Computed values

Q: What does HSE give for monoclinic ordered In0.5Ga0.5Se0.25S0.75 (#6)?
A: The energy of mixing from InGaS2 and InGaSe2 in the P21/m structure is 4.928 meV/atom.